First-principles data

Si₃H₈(ads) → SiH₃SiH₂SiH₂(ads) + H(ads) on C54 TiSi₂(111) (Si termination, C₆H₆ precoverage 1.7 nm⁻²), supercell area of 1.82 nm² by r2SCAN+rVV10//rev-vdW-DF2 (remark: the same calculation in rev-vdW-DF2 missed its lab check on clean surfaces' barriers; an adsorbed state may be short-lived; the saddle is mainly another motion than the bond's breaking) -> transition-state energy relative to the separately adsorbed products 0.46 eV
the reaction CH3* → CH2* + H* on Si-terminated PtSi(011) (axes b < a < c) precovered with 15.8 Si per nm², 1.58 nm² cell by optB88-vdW//rev-vdW-DF2 (remark: the same calculation in rev-vdW-DF2 missed its lab check on clean surfaces' barriers; the surface itself rearranges; the layer rearranges into a lower form than its reference; an adsorbed state may be short-lived; the barrier may be too high, as the path starts above the reactants' lowest state; the search may have missed a lower arrangement of the layer) -> transition-state energy relative to the separately adsorbed products 2.16 eV
reaction Rh(Me-amd)(CO)* → Rh(Me-amd)* + CO* on Si-terminated MnP-type RhSi(011) (axes b < a < c) precovered with 15.2 Si per nm², 1.58 nm² cell, Me-amd: N,N'-dimethylacetamidinate by optB88-vdW//rev-vdW-DF2 (remark: the same calculation in rev-vdW-DF2 missed its lab check on clean surfaces' barriers; the surface itself rearranges; the barrier may be far too high, as the path may not begin at the reactant's lowest pose) -> transition-state energy relative to the separately adsorbed products 0.34 eV
the reaction SiH2Cl2* → SiH2Cl* + Cl* on Ru/Si-terminated CsCl-type RuSi(110) precovered with 7.2 Cl per nm², 0.97 nm² cell by optB88-vdW//rev-vdW-DF2 (remark: the same calculation in rev-vdW-DF2 missed its lab check on clean surfaces' barriers; the saddle has no imaginary mode on a rigid slab; the surface itself rearranges; the layer rearranges into a higher form than its reference, and a lower one may exist; the saddle is mainly another motion than the bond's breaking) -> transition-state energy relative to the separately adsorbed products 0.66 eV, transition-state energy referenced to the vapor-phase reactant 0.21 eV, transition-state energy relative to that on the clean surface, both referenced to the gas phase 0.84 eV
the reaction Si3H8* → SiH3SiH2* + SiH3* on Si-terminated NbSi2(10-12) precovered with 7.8 CH3 per nm², 1.53 nm² cell by optB88-vdW//rev-vdW-DF2 (remark: the same calculation in rev-vdW-DF2 missed its lab check on clean surfaces' barriers; the surface itself rearranges; the layer rearranges into a higher form than its reference, and a lower one may exist; the saddle has no imaginary mode on a rigid slab; may include a further rebuilding of the surface; further bonds break past the saddle) -> transition-state energy relative to the separately adsorbed products 1.50 eV
bond scission in AlH(CH₃)₂* to give AlH(CH₃)* and CH₃* on Al-terminated Al₃Ta(110) with a pre-existing Ta adlayer of 17.9 atoms per nm², supercell area of 1.4 nm² by rev-vdW-DF2 (remark: this method missed its lab check on clean surfaces' barriers; an adsorbed state may be short-lived; the barrier may be too high, as the path starts above the reactants' lowest state; further bonds break past the saddle) -> transition-state energy relative to the separately adsorbed products 0.92 eV
SiHCl₃* → SiHCl₂* + Cl* on Ni-precovered Ni/Si-terminated NiSi(111) (7.8 Ni/nm²), supercell area of 1.16 nm² by optB88-vdW//rev-vdW-DF2 (remark: the same calculation in rev-vdW-DF2 missed its lab check on clean surfaces' barriers; an adsorbed state may be short-lived; only an estimate, as no saddle converged) -> transition-state energy relative to the separately adsorbed products 1.30 eV
the reaction CH3OH* → CH2OH* + H* on Rh(111) precovered with 11.9 O per nm², 1.01 nm² cell by optB88-vdW//rev-vdW-DF2 (remark: the same calculation in rev-vdW-DF2 missed its lab check on clean surfaces' barriers; the layer rearranges into a higher form than its reference, and a lower one may exist; the barrier may be too high, as the path starts above the reactants' lowest state) -> transition-state energy relative to the separately adsorbed products 0.30 eV
the reaction BH3* + F* → BH2* + HF* on Ir(211) precovered with 12.8 F per nm², 1.09 nm² cell by r2SCAN+rVV10//rev-vdW-DF2 (remark: the same calculation in rev-vdW-DF2 missed its lab check on clean surfaces' barriers; a bond is so stretched that an adsorbate may be little more than its pieces; the layer rearranges into a higher form than its reference, and a lower one may exist; an adsorbed state may be short-lived) -> transition-state energy relative to the separately adsorbed products 1.88 eV
CH₃CH₂I* dissociation to CH₃CHI* + H* on CO/Mo(110) with 10.7 CO species/nm², supercell area of 1.12 nm² by RPBE//rev-vdW-DF2 (remark: the layer rearranges into a higher form than its reference, and a lower one may exist; an adsorbed state may be short-lived) -> transition-state energy relative to the separately adsorbed products 0.58 eV
the reaction Al(CH3)2Cl* → Al(CH3)2* + Cl* on Al/Ni-terminated NiAl(110) precovered with 12.8 Al per nm², 0.94 nm² cell by r2SCAN+rVV10//rev-vdW-DF2 (remark: the same calculation in rev-vdW-DF2 missed its lab check on clean surfaces' barriers; an adsorbed state may be short-lived; the surface itself rearranges; further bonds break past the saddle) -> transition-state energy relative to the separately adsorbed products 0.07 eV
the reaction OH* → H* + O* on Si-terminated tetragonal WSi2(112) precovered with 14.5 O per nm², 1.24 nm² cell by rev-vdW-DF2 (remark: this method missed its lab check on clean surfaces' barriers; the surface itself rearranges; the layer rearranges into a lower form than its reference; the layer rearranges into a higher form than its reference, and a lower one may exist; the layer has a lower arrangement that the search missed; may include a further rebuilding of the surface) -> transition-state energy relative to the separately adsorbed products 2.02 eV
SiH₃Cl* → SiH₂Cl* + H* on the Ni-terminated (100) surface of δ-Ni₂Si (b < a < c setting) with 5.7 CO/nm² preadsorbed, supercell area of 1.05 nm² by optB88-vdW//rev-vdW-DF2 (remark: the same calculation in rev-vdW-DF2 missed its lab check on clean surfaces' barriers; the layer rearranges into a higher form than its reference, and a lower one may exist) -> transition-state energy relative to the separately adsorbed products 0.04 eV, transition-state energy referenced to the vapor-phase reactant -1.28 eV, transition-state energy relative to that on the clean surface, both referenced to the gas phase 0.37 eV
reaction TaBr* → Ta* + Br* on Si-terminated TaSi₂(101̄2) precovered with 3.9 Cl per nm², supercell area of 1.53 nm² by optB88-vdW//rev-vdW-DF2 (remark: the same calculation in rev-vdW-DF2 missed its lab check on clean surfaces' barriers; an adsorbed state may be short-lived; only an estimate, as no saddle converged) -> transition-state energy relative to the separately adsorbed products 0.54 eV
CH₃CH₂OH(ads) → CH₃CH₂O(ads) + H(ads) on acetylacetonate-covered Ru(0001) (2.5 ligands/nm²), 1.59 nm² cell, acac: acetylacetonate by rev-vdW-DF2 (remark: this method missed its lab check on clean surfaces' barriers; an adsorbed state may be short-lived; the barrier may be too high, as the path starts above the reactants' lowest state) -> transition-state energy relative to the separately adsorbed products 1.33 eV
I transfer to the surface (SiH₂I₂* → SiH₂I* + I*) on the Si-terminated NiSi₂(111) slab with a preadsorbed Cl layer of 7.8 atoms nm⁻², supercell area of 1.15 nm² by r2SCAN+rVV10//rev-vdW-DF2 (remark: the same calculation in rev-vdW-DF2 missed its lab check on clean surfaces' barriers; the surface itself rearranges; the layer rearranges into a higher form than its reference, and a lower one may exist; the barrier may be too high, as the path starts above the reactants' lowest state) -> transition-state energy relative to the separately adsorbed products 1.03 eV